{"formula": "Ge1 Sb2 Se1 Te3", "case": "two-dimensional crystal", "xc": "GGA-PBE", "calculated largest energy gap near the Fermi level [eV]": 0.201, "calculated HOMO-LUMO energy gap ΔEHL [eV]": 0.201}
{"formula": "As1 S1 Sb3 Se3 Te2", "sg": "Cm, monoclinic", "case": "silicon substitutional on antimony (Si_Sb) (next to 2 S, 2 Se and 1 Te), 1 in 9", "xc": "DFT-LDA", "remark": "doubtful: it includes the strain energy of another functional's geometry", "ΔE_sub [eV]": 0.74}